formula, space group, case, method, remark, result
baddeleyite-type HfO2, -, "H at an interstitial site complexed with a substitutional Sr impurity at the Hf site, charge -1, C1 symmetry, local vibrational mode: the highest of 2, mainly a stretch of O-H", HSE06 at r2SCAN's lattice, -, ω_harm 3673 cm^-1
α-cristobalite SiO2(101) surface with 4.9 NH2/nm², -, "band of the Si-N stretch of NH2 bonded to Si (mixed with the motion of the slab's own bonds; one mode per cell) at the reacting site before the step N-H* + SiMe3(NMe2) → N-SiMe3* + HNMe2, 1.6 nm² per periodic cell", rev-vdW-DF2, such values missed their lab check in r2SCAN+rVV10; one of several forms of this termination, harmonic vibrational wavenumber ν̃ 860 cm^-1
Si(001)-2×1 with adsorbed H on all spectator sites, -, "band of the symmetric Si-H stretch of SiH3 bonded to Ge (2 modes per cell) at the reacting site after the step Si2H6(g) → SiH3* + SiH3* (at neighbouring atoms of two dimers in one row (bare Ge and bare Ge)), 2.4 nm² per periodic cell", rev-vdW-DF2, the product may have lower forms, intensity-weighted harmonic frequency ΣI_iω_i/ΣI_i 2127 cm^-1
β-Si3N4, P63/m, "C on Si's site next to interstitial H, charge -1, Cs symmetry, local vibrational mode: the highest of 4 found about its light atoms, mainly a stretch of C-H", RPBE at r2SCAN's lattice, "the defect has a further local mode, which wasn't calculated", ω_harm 2984 cm^-1
alpha-Al2O3, -, "H at an interstitial site complexed with a substitutional C impurity at the O site, charge -1, C1 symmetry, local vibrational mode: the 2nd highest of 4, a bend or wag of H across its bond to C", RPBE at r2SCAN's lattice, -, ω_harm 1161 cm^-1